[DFT (PBEsol)] hawleyite (CdS), Fe atom occupying a Cd lattice site (FeCd), 1/16 substitution: M_tot per cell = 4.075 μB, maximum local spin moment = 3.249 μB
[GAM] HfMnIr2 (space group Pmmm, No. 47), neutral Hf on the Ir site (HfIr) (site 2 of 2), supercell size: 32 atoms, reference: pure elements (remark: doubtful: it includes the strain energy of another functional's geometry): formation enthalpy = 2.46 eV
[r2SCAN meta-GGA] PdAg2(001) slab (space group Pnma, No. 62), t_film = 4.5 Å (remark: doubtful): density of states N(E) averaged over approximately E_F ± 0.2 eV = 0.358 states/eV per atom
[HSE06 hybrid DFT] Ga2Al4AsSb5 (space group Pmm2), Pb substituting for Ga, 1 in 8: theoretical largest gap near E_F = 0.685 eV, theoretical E_gap (HOMO-LUMO) = 0.000 eV
[PBEsol+DMFT] Cr3Mn3Te8 (space group R-3m, No. 166), P atom occupying a Te lattice site (PTe) (next to 3 Cr and 1 Mn), 1/16 substitution: long-time d-shell moment in the paramagnet (maximum over sites) = 4.145 μB, largest instantaneous d-shell magnetic moment = 4.214 μB
[HSE06 hybrid DFT] Pt4Ni5(100) slab (space group I4/mmm, No. 139), t_film = 11.7 Å (remark: doubtful: it includes the strain energy of another functional's geometry): surface energy σ = 1.47 J/m²
[PBEsol+DMFT] ScRh4(110) slab (space group I4/m, No. 87), t_film = 4.3 Å: theoretical E_gap = 0.00 eV
[r2SCAN meta-GGA] Rh3CoRu3Ti (space group Pmm2, No. 25): magnetic moment = 0.25 μB/atom
[r2SCAN+SOC] Zr4PtCu(100) slab (space group I422, No. 97), t_film = 10.0 Å: WF = 3.23 eV
[HSE06 hybrid DFT] CsPbTlBr6 (space group P312), (11-20) surface, 7.5 Å film: theoretical direct gap E_g,dir = 2.975 eV
[r2SCAN meta-GGA] Ba2In2Bi2P (space group C2/m, No. 12), Si atom occupying a Bi lattice site (SiBi), 1/8 substitution: density of states N(E) averaged over approximately E_F ± 0.4 eV = 0.276 states/eV per atom
[DFT (PBEsol)] Ba2CaRuO6 (space group I4/m, No. 87), neutral Ba vacancy (VBa), 30-atom simulation cell (remark: not the ground state): mean outward displacement of first-shell atoms from the defect site = 0.066 angstrom, maximum host-atom displacement = 0.216 angstrom
[vdW-DF3-opt1] BaNiCu2(11-20) slab (space group R-3m, No. 166), t_film = 6.2 Å: WF = 3.27 eV
[rev-vdW-DF2] TlCdSbBr6(11-20) slab (space group P312, No. 149), t_film = 7.1 Å: ionization potential (IP) = 6.98 eV
[EV93] Sr4Ag(010) slab (space group Fdd2, No. 43), t_film = 3.8 Å: WF = 2.29 eV
[BEEF-vdW] HfTi4MoN6 (space group C2/m, No. 12), neutral interstitial O atom (O_i), 36-atom simulation cell: density of states N(E) averaged over approximately E_F ± 0.4 eV = 0.385 states/eV per atom